r²SCAN run on FePb [P6/mmm], spins up-up-down finished: electronic DOS in a window of about ±0.2 eV centered on the Fermi energy = 0.624 states/eV per atom, spin polarisation in the vicinity of the Fermi level = 8.19 %, largest local magnetic moment (spin contribution) = 2.857 μ_B
BLYP run on Pt4Ru5 [I4/mmm], on the lattice of Ag4Ru5 (remark: doubtful: the k-mesh, or the interpolation on it, may be too coarse) finished: electronic DOS in a window of about ±0.2 eV centered on the Fermi energy = 1.268 states/eV per atom
GGA-PBEsol run on ReNi₇ [Fm3̄m] finished: electronic DOS in a window of about ±0.2 eV centered on the Fermi energy = 1.527 states/eV per atom, spin polarisation in the vicinity of the Fermi level = -25.03 %, largest local magnetic moment (spin contribution) = 0.706 μ_B
DFT-LDA run on Sc₂TiIn [P4/mmm], on the lattice of Sc2ZrIn finished: electronic DOS in a window of about ±0.2 eV centered on the Fermi energy = 1.224 states/eV per atom, average Fermi velocity = 2.598 10⁵ m/s
r2SCAN+rVV10 run on YNiCu [Pmma], -1% biaxial strain in the (100) plane finished: electronic DOS in a window of about ±0.2 eV centered on the Fermi energy = 0.639 states/eV per atom, ΔE vs. the undeformed cell = 1.110 meV per atom, average of the two in-plane principal stresses (tension taken as positive) = -0.971 GPa
GGA-PBEsol run on FeCo₂Ni [I4̄m2], +1.6% biaxial strain in the (001) plane, other dimensions held finished: electronic DOS in a window of about ±0.2 eV centered on the Fermi energy = 0.845 states/eV per atom, average Fermi velocity = 3.246 10⁵ m/s, spin polarisation in the vicinity of the Fermi level = -59.82 %, largest local magnetic moment (spin contribution) = 2.596 μ_B, E_MAE (easy axis > 0) = 0.027 meV per atom, MCA energy density (+ easy axis, − easy plane) = 0.394 MJ/m³
MVS run on orthorhombic MoB, +0.8% uniaxial strain along [010] (remark: doubtful: the k-mesh, or the interpolation on it, may be too coarse) finished: electronic DOS in a window of about ±0.2 eV centered on the Fermi energy = 0.454 states/eV per atom, average Fermi velocity = 5.813 10⁵ m/s
GGA-PBEsol run on MgSc₃Pt₂ [P4/mmm], on the lattice of MgSc3Ni2 finished: electronic DOS in a window of about ±0.2 eV centered on the Fermi energy = 0.880 states/eV per atom
r²SCAN run on Sr₂Cu₃O₅ [Immm], +1.5% shear strain between [010] and [001] finished: electronic DOS in a window of about ±0.2 eV centered on the Fermi energy = 0.386 states/eV per atom, ΔE vs. the undeformed cell = 0.683 meV per atom, shear stress = 1.185 GPa
BEEF-vdW run on Zr₂TaNbGe₂ [Immm], -1.2% biaxial strain in the (001) plane (remark: doubtful: the average over energy may be far from the value at the Fermi level itself, and can even change the other way) finished: electronic DOS in a window of about ±0.2 eV centered on the Fermi energy = 0.472 states/eV per atom
rev-vdW-DF2 run on CuMoSe₃Te [Pm] finished: electronic DOS in a window of about ±0.2 eV centered on the Fermi energy = 0.628 states/eV per atom
HSE run on Ir₃CuN [Pm3̄m] finished: electronic DOS in a window of about ±0.2 eV centered on the Fermi energy = 0.463 states/eV per atom, Hill shear modulus = 97.69 GPa, VRH Young's modulus = 263.7 GPa, c11 = 466.7 GPa, c12 = 204.9 GPa, c44 = 80.19 GPa
GGA-PBEsol run on Mn5Pd [P-3m1] (remark: doubtful) finished: electronic DOS in a window of about ±0.2 eV centered on the Fermi energy = 1.365 states/eV per atom
DFT-LDA run on Ti₂ZrSe₂Te₄ [P3m1], +0.8% biaxial strain in the (0001) plane finished: electronic DOS in a window of about ±0.2 eV centered on the Fermi energy = 0.793 states/eV per atom
GGA-PBEsol run on MnNi₅ [P6̄2m] finished: electronic DOS in a window of about ±0.2 eV centered on the Fermi energy = 1.413 states/eV per atom, spin polarisation in the vicinity of the Fermi level = -26.58 %, Hill shear modulus = 90.24 GPa, VRH Young's modulus = 235.5 GPa, c11 = 325.1 GPa, c12 = 142.7 GPa
SCAN run on Ta₂Zn [Fmmm], +2% uniaxial strain along [010], other dimensions held finished: electronic DOS in a window of about ±0.2 eV centered on the Fermi energy = 0.722 states/eV per atom, average Fermi velocity = 4.664 10⁵ m/s
LAK run on Zr₃B₄ [Immm] finished: electronic DOS in a window of about ±0.2 eV centered on the Fermi energy = 0.420 states/eV per atom
HSE run on ZrPd5Ga [P4/mmm], -1% uniaxial strain along [001] finished: electronic DOS in a window of about ±0.2 eV centered on the Fermi energy = 0.145 states/eV per atom, ΔE vs. the undeformed cell = 0.703 meV per atom, uniaxial tensile stress (negative in compression) = -1.536 GPa
r2SCAN+SOC run on Ca2LaPt2PdGa3 [Amm2], at 9 GPa finished: electronic DOS in a window of about ±0.2 eV centered on the Fermi energy = 0.516 states/eV per atom
MS-B86bl run on Ca₃In₂Ge₄ [C2/m] finished: electronic DOS in a window of about ±0.2 eV centered on the Fermi energy = 0.181 states/eV per atom
WC run on NiCu₄Al₂ [R3̄m], +2.4% uniaxial strain along [11-20] finished: electronic DOS in a window of about ±0.2 eV centered on the Fermi energy = 0.368 states/eV per atom
HSE run on URuGa5 [P4/mmm] (remark: not the ground state) finished: electronic DOS in a window of about ±0.2 eV centered on the Fermi energy = 0.374 states/eV per atom, spin polarisation in the vicinity of the Fermi level = 10.06 %
GGA-PBEsol run on VNb₂TaSi₄ [Pmmm], at 12 GPa finished: electronic DOS in a window of about ±0.2 eV centered on the Fermi energy = 0.551 states/eV per atom
GGA-PBEsol run on Au₅Al₃ [Cmmm], on the lattice of Pt5Al3 finished: electronic DOS in a window of about ±0.2 eV centered on the Fermi energy = 0.248 states/eV per atom